Computed values

formula & space group & theory & remark & mean electron mass [electron masses] \\
\hline
Al3PAsSb & Cm & GGA-PBEsol & - & 0.32 \\
B$_4$N$_3$P & Amm2, No. 38 & GGA-PBEsol & doubtful: the gap is so narrow that the bands may be inverted & 0.30 \\